Simulation summary

## monoclinic Mg₃VO₄ (#13)
r2SCAN+U results
fraction of the positive contribution to thermal expansion canceled by modes with negative Grüneisen parameters at 300 K (r2SCAN+U): 0.00 %
mean linear CTE at 300 K (r2SCAN+U, full QHA): 10.1 10⁻⁶/K
mismatch between 17 × 10⁻⁶/K and the mean linear thermal expansion at 300 K by r2SCAN+U: 7.2 10⁻⁶/K